{"formula": "OH-terminated 4H-SiC(0001) (one OH per surface Si atom)", "case": "C atom (in C6H18N3Ti; bonded to 3 H and N; one of 6 alike) of the adsorbed product of the step O-H* + Ti(NMe2)4 → O-Ti(NMe2)3* + HNMe2, adsorbate coverage of 1.02 per nm²", "xc": "r2SCAN ΔSCF on r2SCAN+rVV10 geometries", "remark": "not checked against measurements; an idealized termination; the product may have lower forms", "C 1s core-level shift vs. C bonded to 3 H and N in gas-phase Ti(NMe2)4, averaged over 8 such atoms [eV]": -0.37, "initial-state part of the C 1s shift (relative to C bonded to 3 H and N in gaseous Ti(NMe2)4, a mean over 8 such atoms) [eV]": 0.67, "final-state (screening) part of the C 1s shift (relative to C bonded to 3 H and N in gaseous Ti(NMe2)4, a mean over 8 such atoms) [eV]": -1.04}
{"formula": "GaSb (110) surface, no adsorbates", "case": "etch step (*Sb)2(*SbF)GaF → the surface without it + GaF(g) (GaF leaving; once the site has reacted with 1 F2), in-plane supercell area: 1.58 nm2", "xc": "r2SCAN+rVV10", "remark": "it's only for a move to another site; the saddle may be that of another motion", "ZPE correction to Ea [eV]": -0.04}
{"formula": "α-cristobalite SiO2(101) with 4.9 single silanols per nm²", "case": "reaction O-H* + SiH3Me → O-SiH2Me* + H2 (first ligand exchange), 1.63 nm² cell", "xc": "HSE06-D3(BJ)//r2SCAN+rVV10 with a ωB97M-V cluster correction", "remark": "r2SCAN+rVV10 missed its lab check on barriers", "activation energy Ea measured from the adsorbed state [eV]": 1.75, "ETS relative to the separated reactants [eV]": 1.39, "E(TS) − E(adsorbed products) [eV]": 2.44, "overall kinetic barrier (largest E_later − E_earlier over all pairs of states, counting desorption) [eV]": 1.75}
{"formula": "CdTe (space group F-43m) doped with 9.0×10²⁰ cm⁻³ Cl occupying 6.25% of the Te sublattice", "case": "periodically arranged neutral impurities, cell dimensions from r2SCAN+rVV10 for the undoped crystal, no spin-orbit interaction", "xc": "TASK on r2SCAN geometries", "remark": "not checked against measurements; the mass is rough, as the band is strongly mixed", "band velocity at the Fermi surface normalized to the undoped band's (corrected for the dopant array's band folding)": 0.98}
{"formula": "orthorhombic palladium monosilicide (PdSi)", "sg": "Pnma", "case": "freestanding 1.38-nm-thick (010)-oriented thin film, 8-layer slab", "xc": "r²SCAN", "relaxed interlayer distance between layers 1 and 2 from the top [Å]": 1.564, "relaxed interlayer distance between layers 2 and 3 from the top [Å]": 1.731, "relaxed interlayer distance between layers 3 and 4 from the top [Å]": 1.710}
{"formula": "hexagonal palladium silicide (Pd2Si)", "sg": "P-62m", "case": "vacancy-mediated migration of scandium, occupying the Pd lattice site, associated with a missing Pd atom", "xc": "r²SCAN", "remark": "not checked against measurements", "solute–vacancy binding energy (positive = attractive) [eV]": 0.08}
{"formula": "reaction Mo(PhEt)2* → Mo(PhEt)* + PhEt* on Mo(321) precovered with 7.8 H per nm²", "case": "1.67 nm² cell, PhEt: ethylbenzene", "xc": "RPBE//rev-vdW-DF2", "remark": "DFT didn't follow the whole path", "transition-state energy relative to that on the clean surface, both referenced to the gas phase [eV]": 1.33}
{"formula": "HZO (HfZrO4)", "sg": "Pc", "case": "Al_{Zr}–N_{O}, polar orthorhombic phase, Hf and Zr in alternate (001) planes, charge -1, spin 1/2, on the O site with 1 Hf and 2 Zr at a mean 2.11 Å, about C1 symmetry, nucleus: Hf with 6 O at 2.02 to 2.32 Å and 1 N at 2.22 Å, 2.22 Å from the atom with the most spin", "xc": "PBEsol on HSE06 geometries", "local spin population from Voronoi analysis [electrons]": -0.002}
{"formula": "Nb4N3", "sg": "I4/mmm", "case": "La migration by the vacancy mechanism, on Nb's site, paired with a vacancy of Nb", "xc": "PBEsol on r2SCAN geometries", "remark": "not checked against measurements", "solute–vacancy binding energy (positive = attractive) [eV]": 0.23}
{"formula": "shorted thin-film capacitor of wurtzite-structured Al0.67Sc0.33N(0001) with Ti-terminated TiN(111) as top and bottom electrodes", "case": "8 cation planes thick, ordered alloy with zigzag chains of the rarer cation, rock-salt TiN strained to fit the film, single domain, with 1/3 O added for each outermost cation at its top interface, polarized toward the top interface", "xc": "RPBE on r2SCAN+rVV10 geometries", "remark": "not checked against measurements; the electrode is strained by up to 5.6%", "out-of-plane electric field in the film (negative when opposite to the polarization) [MV/cm]": 4.8}
{"formula": "a-HfSiO4", "case": "reaction Hf-O + HBr → Hf-Br + H-O of one molecule with one Hf-O bond, in the product for a single 1.95 Å bond picked because its product lies low, with 6 O on the attacked Hf and 2 Hf on the leaving O at 107° to the bond", "xc": "r2SCAN+rVV10", "remark": "a learned potential made the glass; other bonds change too; the molecule splits at another bond first; the attacked bond doesn't fully break", "Hf–O distance for the scissile bond (attacked to departing atom) [Å]": 2.10, "d(Hf–Br) between the attacked atom and the Br from the molecule [Å]": 2.70, "Br–H distance (Br from the molecule, H the transferred atom) [Å]": 4.04, "distance between the leaving O and the transferred H [Å]": 0.97}
{"formula": "amorphous InZnO_x (In/Zn = 1/3)", "case": "Zn atom (bonded to 4 O; 3.74 Å from the defect) at interstitial H (charge -1; as H on metal; nearest metals Zn at 1.6 Å, Zn at 2.4 Å, Zn at 2.4 Å, Zn at 2.7 Å and Zn at 3.2 Å)", "xc": "r²SCAN", "remark": "not checked against measurements; a learned potential made the glass; usually not the lowest form at this charge; includes a lasting rearrangement of the glass; without the cell's charged background, about 0.2 eV higher per unit of positive charge; with the core hole its sign may differ", "ΔEB(Zn 1s, initial state) with respect to the pristine-film Zn average [eV]": -0.19, "Zn 1s BE shift (initial state only, same atom, defective minus pristine) [eV]": 0.04}